| Formula | Symmetry | Functional | Formation energy [eV per atom] |
|---|---|---|---|
| Al$_{4}$Pt$_{2}$W$_{2}$Nb | C222, No. 21 | HSE06 | -0.2 |